## hydroxylated α-cristobalite SiO2(101) (single silanols, 4.9 OH/nm²), reaction O-SiH2Me* + NH3 → O-SiHMe(NH2)* + H2 (co-reactant's ligand exchange; following O-H* + SiH3Me → O-SiH2Me* + H2; the grafted Si is bonded to one O of the surface), 1.63 nm² cell
RPBE//r2SCAN+rVV10 results
remark: not checked against measurements
reactant E_ad (negative for exothermic adsorption): -0.38 eV
overall reaction energy ΔE (isolated reactants → isolated products): -0.60 eV
energy of reaction with all products still adsorbed, relative to the isolated reactants: -0.59 eV
desorption energy of the gas-phase product: -0.01 eV